compound & space group & system & theory & remark & result \\
\hline
hexagonal PtZn$_3$ & P$\bar{6}$m2, hexagonal & - & MACE-MPA-0 (machine-learned potential) & - & shear modulus (VRH average) 35.11 GPa; VRH Young's modulus 93.46 GPa; C$_{11}$ 129.1 GPa; C$_{12}$ 61.63 GPa; C$_{13}$ 73.22 GPa; C$_{33}$ 164.2 GPa \\
orthorhombic B$_2$NAs & Pmn2$_1$, orthorhombic & same cell size and shape as B$_2$NP & GFN1-xTB (tight binding) & - & theoretical minimum direct energy gap 1.559 eV \\
Hg3STe2 & Cmc21 & - & r²SCAN & - & lattice constant a 13.49 Å; lattice parameter b 7.740 Å; cell parameter along the c axis 7.369 Å; mass per unit volume 7.676 g cm⁻³; average nearest-neighbour interatomic distance 2.664 Å \\
GaAl7P8 & P3m1 & - & GGA-PBEsol & without LO-TO splitting & top zone-centre optical mode 478 1/cm \\
ScIn2N3 & P3m1 & - & GGA-PBEsol & - & atomic volume 15.0 Å³/atom \\
cubic MgAuCuGa & F$\bar{4}$3m, cubic & - & SG4 & - & C$_{44}$ 52.78 GPa; Poisson's ratio (Voigt–Reuss–Hill average) 0.415 \\
MgSbO2F & P21/m & +2% uniaxial strain along [001] & r2SCAN+rVV10 & - & strain energy 1.427 meV per atom; stress along the uniaxial loading direction (positive for tension) 1.748 GPa \\
tetragonal ScRh$_2$PtB & P4/mmm, tetragonal & - & WC & without LO-TO splitting & top zone-centre optical mode 646 1/cm \\
tetragonal TiCu$_3$S$_4$ & I$\bar{4}$2m, tetragonal & - & GGA-PBEsol & - & N(E) within ~0.2 eV of E$_F$ 0.907 states/eV per atom; shear modulus (VRH average) 10.63 GPa; VRH Young's modulus 30.71 GPa; C$_{11}$ 97.70 GPa; C$_{12}$ 87.98 GPa; C$_{13}$ 86.72 GPa \\
AgLiAl2Se4 & I-4 & - & r²SCAN & - & atomic volume 23.9 Å³/atom \\
cubic ZrRuFeGe & F$\bar{4}$3m, cubic & - & r²SCAN & - & hole effective mass (harmonic mean over directions) 0.209 mₑ \\
cubic CrFeCoSi & F$\bar{4}$3m, cubic & - & PET-OMat-S (machine-learned potential) & without LO-TO splitting & top zone-centre optical mode 322 1/cm \\